According to r²SCAN, the (110) surface of CrMn2Co (P4/mmm) (6.0 Å film) (remark: doubtful: it includes the strain energy of another functional's geometry) has a specific surface energy of 2.43 J/m2. At the optB88-vdW level, ordered Cd0.8Zn0.2Se0.4Te0.6 (010) (Imm2, #44) (slab thickness = 6.6 Å) (remark: doubtful: it includes the strain energy of another functional's geometry) shows a specific surface energy of 0.43 J/m2. At the vdW-DF2 level, the (101) surface of Ti2TaNi2Al5 (P4/mbm) (7.1 Å film) (remark: doubtful: it includes the strain energy of another functional's geometry) shows a specific surface energy of 1.71 J/m2. At the PET-MAD-S 1.6 (machine-learned potential) level, MgCd2SSe2 (100) (Imm2, #44) (slab thickness = 12.6 Å) shows a specific surface energy of 0.46 J/m2.